DFT results

1. C15 Al2Y: r²SCAN shear modulus 69 GPa, Young's modulus 163 GPa